Ba4SeTe3 (Cmmm) by DFT (r2SCAN) => cell parameter a 9.851 Å, unit cell dimension b 13.92 Å, c-axis length 4.921 Å
orthorhombic Mg2HgZn2Te5 (100) surface (Imm2, orthorhombic), 6.7 Å thick film by hybrid DFT (HSE06) => calculated bandgap energy 2.52 eV
HfTiAuN (Cmcm), (001) surface, 4.3 Å film by DFT (PBEsol) => γ_surf 1.83 J/m2
orthorhombic Mg6CdZnO8 (Cmmm, orthorhombic), neutral vacant O site (next to 5 Mg and 1 Zn), 32-atom simulation cell, with respect to the elemental phases by hybrid DFT (HSE06) (remark: doubtful: it includes the strain energy of another functional's geometry) => formation energy E_f 6.25 eV